Computed values

When monoclinic NiBiO2F in Cm is calculated with r2SCAN+rVV10, an upper bound, the barrier to reversing the polarisation is 122.6 meV per atom.